Simulation summary

CdZn2STe2 in Imm2, Br substituting for S, 1 in 5
functional: r2SCAN+SOC
remark: doubtful: it includes the strain energy of another functional's geometry
substitution energy E_sub: 1.2 eV

Au5Ag2 in C2/c
functional: rev-vdW-DF2
remark: doubtful: it includes the strain energy of another functional's geometry
formation energy per atom: 0.0 eV/atom